First-principles data

Formula	Space group	System	Theory	Result
BaCaGa2Bi2	P2/m	-	PBEsol	density of states within about 0.2 eV of the Fermi level 0.358 states/eV per atom
Cr3MnGaIn	P4mm	-	r2SCAN	density of states within about 0.2 eV of the Fermi level 0.741 states/eV per atom
WNbS2Te2	P-6m2	sheared by +2.25% between the [11-20] and [0001] axes	LAK	density of states within about 0.2 eV of the Fermi level 0.784 states/eV per atom
Ti2CdSi	Pmmm	+5.4% shear strain between [010] and [100]	PBEsol	density of states within about 0.2 eV of the Fermi level 0.916 states/eV per atom; mean Fermi velocity 2.376 10⁵ m/s; energy relative to the unstrained cell 13.05 meV/atom; shear stress 4.848 GPa